Computed values

We ran HSE06 hybrid DFT on hafnium at the aluminum position in theta-alumina (on the Al site with 6 O neighbours at a mean 1.93 Å, net spin 0 μB at charge +1 and 1 μB at charge 0) (remark: such energies were too low in their lab check) and found that its vertical electron photoionization energy of the defect in charge state 0 is 2.65 eV and its vertical emission energy for radiative hole capture at charge state 0 is 3.93 eV.
We ran RPBE//rev-vdW-DF2 on the dissociation of adsorbed SiH3CH3 into adsorbed CH3 and SiH3 on the Co/Si-terminated CoSi(100) surface bearing 1.3 N,N'-diisopropylacetamidinate (iPr-amd) per nm² (1.56 nm² cell, iPr-amd: N,N'-diisopropylacetamidinate) (remark: not checked against measurements; it may split as it lands) and found that its reaction energy relative to isolated adsorbed species, without coadsorbate interactions is -0.06 eV.
When Cl transfer to the surface (WOCl4* → WOCl3* + Cl*) on the Si-terminated (112) slab of tetragonal WSi2 with a preadsorbed W layer of 18.5 atoms nm⁻² (1.24 nm² cell) is calculated with harmonic transition-state theory on rev-vdW-DF2 (remark: this method missed its lab check on clean surfaces' barriers; an adsorbed state may be short-lived; it may split as it lands; the layer is metastable; may be too fast, as any rise to the separated fragments isn't counted; further bonds break past the saddle), the lg(k_fwd/s⁻¹) at 200 °C is 11.5, the lg(k_fwd/s⁻¹) at 300 °C is 11.7 and the lg(k_fwd/s⁻¹) at 400 °C is 11.9.
When an O vacancy near the interface of amorphous Al2O3 on monolayer MoS2 (2.1 Å into the amorphous Al2O3 from interface 1, total charge 0, reaction: the O vacancy + H2 → 2 H on its cations) is calculated with r2SCAN+rVV10 (remark: one path at one site in one model; may include a change elsewhere in the stack; not checked against measurements), the activation barrier in the forward direction is 0.40 eV, the barrier height for the reverse reaction is 1.39 eV and the total-energy change from initial to final state is -1.00 eV.
We ran r2SCAN meta-GGA on Mn at the coherent interface of Ir(111) with Ru(0001) (one solute atom per 0.77 nm², matched at 1:1 surface cells, rotated by 0°, Ru strained by 0.5% and 0.5%) (remark: this method missed its lab check; an idealized interface, with no sites tried inside the Ru; the conductor would break within itself first) and found that its ΔW_sep per solute atom (Rice-Wang), solute on the Ru fracture surface, negative for embrittlement is 0.79 eV and its change in ideal work of separation per area, solute remaining on the Ru surface is 0.16 J m-2.
We ran r2SCAN meta-GGA on the hydrogen-tantalum pair (H(i)–Ta(W)) in 2H-tungsten diselenide (space group P6_3/mmc, No. 194) (2H polytype, at the measured lattice, charge 0, C2v symmetry, local vibrational mode: the highest of 3) and found that its fraction of the mode's kinetic energy localized on the defect's H atom is 1 and its angle between the c axis and the displacement of the defect H atom is 90 °.
We ran r2SCAN with semicore states on an In atom (bonded to 5 O at 2.06 to 2.21 Å) in amorphous InGaZnO_x (In/Ga/Zn molar ratio 5/1/6) (defect-free, quenched sample 5) (remark: such values missed their lab check, which had only other elements; a learned potential made the glass) and found that its nuclear quadrupole interaction constant C_Q(¹¹⁵In) is -155 MHz.
We ran harmonic transition-state theory on r2SCAN+rVV10//rev-vdW-DF2 on CO* → C* + O* on Si/Ti-terminated Ti5Si3(0001) (remark: the same calculation in rev-vdW-DF2 missed its lab check on barriers; run without spin, with rev-vdW-DF2's change with spin added; the program warned about an electronic state) and found that its lg(k_fwd/s⁻¹) at 200 °C is 3.2, its lg(k_fwd/s⁻¹) at 300 °C is 5.0, its lg(k_fwd/s⁻¹) at 400 °C is 6.2 and its log10 of the reactive sticking probability at 300 °C is 0.0.
We ran RPBE on rescaled r2SCAN geometries on a freestanding NW (wire axis ∥ [100], D = 0.78 nm) of titanium disilicide (TiSi2) (space group Cmcm, No. 63) (12 atoms per repeat, as Ti4Si8) and found that its maximum magnetic moment per atomic site is 0.63 Bohr magnetons, its algebraically smallest magnetic moment on any atom (largest moment defined as positive) is -0.20 Bohr magnetons and its net magnetic moment per 12-atom cell (sum of atomic moments) is 0.20 Bohr magnetons.
We ran ωB97M-V/SMD//B3LYP-D4 with no outer waters on [Pt(CH2N5)(OH)(H2O)2] (solvent: water) (square planar, singlet, ligand bound by 1 ring N; ligand, in any protonation state: 5-aminotetrazolate) and found that its Pt–N(ring) WBI is 0.52, its WBO(Pt–OH) is 0.54, its lowest Pt–OH2 Wiberg bond index is 0.28 and its WBI_max(Pt–OH₂) is 0.29.
When an O atom (of a hydroxyl; neighbours In at 2.13 Å (which has 6 O), In at 2.29 Å (5 O), In at 2.36 Å (6 O); H at 0.968 Å; 0.97 Å from the defect) at interstitial H (charge +1; as a hydroxyl; nearest metals In at 2.5 Å, In at 2.6 Å, In at 2.7 Å, In at 2.8 Å and In at 3.2 Å) in amorphous In-Zn oxide (In:Zn = 5:1) is calculated with r2SCAN with a full core hole (remark: such values missed their lab check; a learned potential made the glass), the O K-edge XAS onset shift vs. the same atom in the defect-free structure is 1.66 eV and the O K-edge XAS centroid shift vs. the same atom in the defect-free structure is 0.84 eV.
We ran HSE06 ΔSCF on r2SCAN+rVV10 geometries on an F atom (bonded to Hf of the surface; accepting 2 H bonds from O) of reacted HF (split into F (on Hf) and H (on O)) on hydroxylated monoclinic HfO2(-111), with 2.3 terminal OH, 2.3 bridging OH and 2.3 H2O per nm² (coverage 0.76 per nm²) (remark: not checked against measurements; other products may be lower) and found that its F 1s binding energy shift relative to F bonded to H in gas-phase HF is -4.95 eV.
When an O vacancy near the interface of amorphous Al2O3 on SnO(001) (2.8 Å into the SnO from interface 2, at a site bonded to 4 Sn, Fermi level at the VBM of SnO, against O2 molecules) is calculated with HSE06+D3(BJ) (remark: one site in one model; not checked against measurements), the E^f (q = +1) is 4.16 eV and the E^f (q = 0) is 4.16 eV.
We ran r2SCAN molecular dynamics on one impact of a neutral 25 eV Ar atom on pristine Mo(110) (incident along the normal, aimed at a point 0.1 Å from the highest Mo atom, on a line that passes 0.10 Å from Mo at the top and 1.47 Å from Mo 2.1 Å below the top, slab at 0 K) (remark: not checked against measurements; one trajectory, not a mean) and found that its number of ruptured substrate bonds in the final configuration is 0.00.
We ran r2SCAN+rVV10 on the reaction La-O + H2 → La-H + H-O of one molecule with one La-O bond in amorphous phase of LaAlO3 (at one 2.79 Å bond picked for a low transition state, with the attacked La bonded to 6 O, and the leaving O to 4 La at angles of 87°, 127° and 130° to the bond, before the molecule comes) (remark: a learned potential made the glass) and found that its net charge on the attacked La by Bader partitioning is 2.12 e and its q_Bader(leaving O) is -1.36 e.
When a gain peak (mostly the bend of NH bonded to two Si) in the infrared difference spectrum (after less before, reacting groups only, field normal to the surface, 20 cm-1 line width) of the step N-H* + Hf(NMe2)4 → N-Hf(NMe2)3* + HNMe2 on amorphous Si3N4 with 4.3 NH2 and 4.3 NH per nm² (1.2 nm² cell) is calculated with r2SCAN+rVV10 (remark: not checked against measurements; one small patch, and a learned potential made the glass; the product may have lower forms), the increase in infrared intensity per cell (equivalent single line of the same height) is 18 km/mol.
We ran r2SCAN meta-GGA on an N vacancy near the interface of pseudomorphic Al0.25Ga0.75N on GaN(0001) (6.0 Å into the Al0.25Ga0.75N from interface 1, the Ga face, (0001), of GaN against Al0.25Ga0.75N, total charge +1, reaction: the N vacancy + H2 → 2 H on its cations) (remark: one path at one site in one model; the H2 is bound to the site; not checked against measurements) and found that its activation barrier in the forward direction is 0.14 eV, its barrier height for the reverse reaction is 1.85 eV and its total-energy change from initial to final state is -1.71 eV.
We ran rev-vdW-DF2//r2SCAN+rVV10 on the reaction AsH3(g) + Cl* → AsH2* + HCl(g) (exchange with a surface group; the molecule's H atom bonds to the surface group's Cl atom, and the rest of the molecule stays on the surface) at a surface In atom on otherwise adsorbate-free InAs(110) surface (a neighbouring As bears H, 1.57 nm² cell) (remark: not checked against measurements; no saddle was found) and found that its activation barrier from the adsorbed state is 1.19 eV.
When Ga-substituted polar orthorhombic ZrO2 with Ga on 6.25% of cation sites and 1.56% of the O sites vacant to compensate it (clamped to the polar phase's (001) plane at +3% biaxial strain, in its own lowest orientation, one quasi-random Zr30Ga2O63 cell) is calculated with r2SCAN+rVV10, the Bader charge of Ga (average) is 1.99 e, the Bader charge of Zr (average) is 2.69 e and the Bader charge of O (average) is -1.34 e.
When AlH(CH3)2* ⟶ AlH(CH3)* + CH3* on Al/Ni-terminated NiAl(110) with a Cp areal density of 2.4 per nm² (1.64 nm² cell) is calculated with RPBE//rev-vdW-DF2 (remark: the search may have missed a lower arrangement of the layer; any barrier to entering the layer is left out), the TS energy vs. gas-phase reactant is 0.10 eV.
We ran PBEsol ΔSCF on r2SCAN+rVV10 geometries on a C atom (bonded to 3 H and C) of intact adsorbed Pt(MeCp)Me3 on bare W(110) (coverage 0.88 per nm²) (remark: not checked against measurements; partly dissociated, with a bond stretched by over 18%; at best metastable, as a reacted form is lower) and found that its core-level C 1s binding-energy shift (relative to C bonded to 3 H and C in gaseous Pt(MeCp)Me3, after adding the adsorbate-free surface's work function) is -1.09 eV.
When an O atom (bonded to 1 In, 1 Ga and 1 Zn; 2.99 Å from the defect) at an O vacancy with one H 2.7 Å away (charge -1; as H on metal; the missing O was bonded to 1 Ga and 2 Zn; the metals nearest to the vacant site are Ga at 1.4 Å, Zn at 1.8 Å, Ga at 2.9 Å, Zn at 3.4 Å and Ga at 3.7 Å) in low-density a-InGaZnO4 (ρ = 5.53 g/cm³) is calculated with LAK on r2SCAN geometries (remark: such values missed their lab check; a learned potential made the glass; metals trap two of the electrons, and in HSE06 such forms are almost never as stable as charge +1), the ¹⁷O quadrupole coupling C_Q (eQV_zz/h) is 4.26 MHz.
We ran harmonic transition-state theory on r2SCAN+rVV10//rev-vdW-DF2 on the reaction AlH3(N(CH3)3)* → AlH3* + N(CH3)3* on Ir(111) precovered with 2.5 Me-amd per nm² (1.61 nm² cell, Me-amd: N,N'-dimethylacetamidinate) (remark: the same calculation in rev-vdW-DF2 missed its lab check on clean surfaces' barriers; the barrier may be too high, as the path starts above the reactants' lowest state; may be too fast, as any rise to the separated fragments isn't counted) and found that its log10 of the reactive sticking probability at 300 °C, assuming no blocking by the layer is 0.0.
We ran PBEsol ΔSCF on r2SCAN+rVV10 geometries on a surface Co atom (bonded to 9 Co, and to Si of the adsorbate; level with the adsorbate-free surface's top heavy atom) beside the adsorbed product of the step SiH3(NiPr2) → SiH3* + NiPr2* on bare Co(0001) surface (coverage 1.19 per nm²) (remark: its lab check passed, but had no case like this; the product may have lower forms; about the mean of a spin-split line) and found that its Co 2p3/2 core-level shift with respect to the substrate line is -0.07 eV.
We ran PBE0-D3(BJ)//ωB97X-D3(BJ) on the gas-phase formation of Ti(C2H5)(CH3)Cl2 and Zn(C2H5)Cl from Ti(CH3)Cl3 and Zn(C2H5)2 via ligand exchange (remark: not checked against measurements; the saddle lies below the separated products; part of the path wasn't followed, so the barrier may be higher) and found that its 298 K enthalpy of the transition structure on the singlet PES relative to infinitely separated reactants is -2.7 kJ mol⁻¹.
When a cluster of 6 indium atoms on a silanized, (101)-oriented α-cristobalite SiO2 substrate with 2.4 trimethylsilyloxy and 2.4 OH groups per square nanometre (lowest form found, unreacted with the surface) is calculated with r2SCAN+rVV10 (remark: this method missed its lab check; may include a change of the surface itself; includes a change of depth between the clusters), the E_frag (4 + 2 atoms, fragments adsorbed) is 2.48 eV.
When the chlorine-calcium pair (Cl(O)–Ca(Zr)) in baddeleyite (zirconia) (charge 0, spin 1/2, on the O site with 3 Zr at a mean 2.09 Å, about C1 symmetry, nucleus: O with 3 Zr at 2.06 to 2.18 Å, 2.44 Å from the atom with the most spin) is calculated with r2SCAN on HSE06 geometries (remark: this charge is never the stable one; in a test radical the isotropic part was over 25% off the all-electron value), the isotropic ¹⁷O hyperfine constant A_iso is -27.2 MHz and the axial component of the ¹⁷O hyperfine tensor, (A∥ − A_iso)/2 is -17.3 MHz.
We ran r2SCAN meta-GGA on As replacing the dangling-bond Ge (backed by two Ge and one O) near GeO2 on Ge(001) (0.8 Å into the Ge from interface 1) (remark: one site in one model; shallow levels aren't counted) and found that its defect charge stable across the Ge bandgap is 0.00 e.
We ran r2SCAN ΔSCF on an O atom (neighbours Ga at 1.83 Å (which has 4 O), Ga at 1.84 Å (4 O), Zn at 2.08 Å (4 O); 2.72 Å from the defect) at interstitial H (charge -1; as H on metal; nearest metals Zn at 1.7 Å, Zn at 1.8 Å, Ga at 3.0 Å, Ga at 3.1 Å and Ga at 3.1 Å) in amorphous Ga-Zn-O with Ga:Zn = 1:1 (remark: not checked against measurements; a learned potential made the glass; usually not the lowest form at this charge; without the cell's charged background, about 0.2 eV higher per unit of positive charge) and found that its O 1s chemical shift in binding energy, referenced to the average of all O sites in the defect-free film is -0.59 eV.
When ruthenium (Ru) (space group P6_3/mmc, No. 194) (in shear on (0001) along [2-1-10], other stresses relaxed) is calculated with r2SCAN meta-GGA (remark: past the first instability in r2SCAN), the relative volume change at 21% shear strain is 2.0 %.
We ran r2SCAN+rVV10 on zinc blende AlN with Zn on 8.33% of the cation sites and Sn on 8.33% of the cation sites (stress-free, one quasi-random Al40Zn4Sn4N48 cell) and found that its Bader charge of Al (average) is 2.49 e, its Bader charge of Sn (average) is 2.00 e, its Bader charge of Zn (average) is 1.07 e and its Bader charge of N (average) is -2.33 e.
When an O atom (bonded to 2 In and 2 Zn; 3.21 Å from the defect) at an O vacancy with one H 2.2 Å away (charge -1; as H on metal; the missing O was bonded to 1 In and 3 Zn; the metals nearest to the vacant site are Zn at 1.6 Å, In at 1.9 Å, Zn at 2.1 Å, Zn at 2.2 Å and Zn at 3.2 Å) in amorphous In-Zn-O with In:Zn = 1:3 is calculated with r2SCAN meta-GGA (remark: not checked against measurements; a learned potential made the glass; the structure isn't a minimum in HSE06; it may ionize in a larger cell; metals trap two of the electrons, and in HSE06 such forms are almost never as stable as charge +1; without the cell's charged background, about 0.2 eV higher per unit of positive charge; with the core hole its sign may differ), the initial-state chemical shift of the O 1s binding energy from its mean in the defect-free film is 0.01 eV and the O 1s BE shift (initial state only, same atom, defective minus pristine) is -0.17 eV.